Calculated properties

| Compound | Case | Method | Remark | Transition level below conduction band (+1/0) [eV] | Transition level below conduction band (0/-1) [eV] | Transition level above valence band (+1/0) [eV] | Transition level above valence band (0/-1) [eV] |
|---|---|---|---|---|---|---|---|
| N_O in a-InGaZnO₄ | at an O site originally bonded to Ga at 1.92 Å, Zn at 2.00 Å, Ga at 2.11 Å, In at 2.25 Å | DD-PBE0 | a learned potential made the glass; not checked against measurements, and a related check on crystals missed; a single hole may be bound too weakly; one site in one model | 1.29 | 1.55 | 2.07 | 1.81 |